With vdW-DF2, we obtain for CsCuCdSeS (C2/m, #12) a ΔE_f of -0.8 eV/atom.

With r²SCAN+rVV10, we obtain for MoCl4 (C2/m) an average volume per atom of 23 A^3/atom.

With vdW-DF3-opt1, we obtain for La3Ag3In (P-1, #2) an average DOS within approximately ±0.4 eV of the Fermi level of 1.077 states/eV per atom.

Calculations on Cl substituting for Se in La6As3TeSe2 (P-1) (1 in 6) with r²SCAN+D4 (remark: doubtful: it includes the strain energy of another functional's geometry) yield an energy of substitution of 0.6 eV.

Experimentally, VN (cubic, Fm-3m) has a formation enthalpy of -217.1 kJ/mol (298 K). With r2SCAN meta-GGA, we obtain for VN (I41md, #109) a ΔE_f of -1.3 eV/atom.

Calculations on a neutral S vacancy (site 4 of 8) in NbW2SnS8 (P3m1) (36-atom cell, from the pure elements) with optB88-vdW (remark: doubtful: it includes the strain energy of another functional's geometry) yield an E_form of 2.8 eV.

Calculations on a (001) slab of Ca3Mg2In2 (with a thickness of about 10 Å, orientation given in the ordered crystal's own axes) with HSE06 hybrid DFT yield an average DOS within approximately ±0.2 eV of the Fermi level of 0.482 states/eV per atom.

Calculations on a sheet of HfS2 (R-3m) (2 layers) with r²SCAN+rVV10 yield an effective mass of electrons of 0.44 m_e.